Simulation summary

Calculations on the etch step (*Si)2(*SiF)SiF → the surface without it + SiF2(g) (SiF2 leaving, with its neighbour's F; biaxially strained by -2%) on F-terminated Si(100)-(2×1) (one F per dimer atom) (simulation box with 1.14 nm² in-plane area) with HSE06-D3(BJ)//r²SCAN+rVV10 (remark: its k-points omit Γ, so the gap may be too wide; the saddle covers only part of the step) yield a calculated gap of the thin slab with its surface states (at the transition state) of 1.73 eV.

Calculations on the reaction O-Ga(NMe2)2* + NH3 → O-Ga(NH2)(NMe2)* + HNMe2 (co-reactant's ligand exchange; following O-H* + Ga(NMe2)3 → O-Ga(NMe2)2* + HNMe2; the grafted Ga is bonded to one O and one OH of the surface) on low-cristobalite SiO2(101) carrying 4.9 single (Q³) SiOH groups per 100 Å² (simulation box cross-sectional area: 1.63 nm2) with r²SCAN+rVV10 yield a calculated gap of the thin slab with its surface states (before the step) of 4.44 eV and a calculated gap of the thin slab with its surface states (after the step, with any gaseous product gone) of 4.08 eV.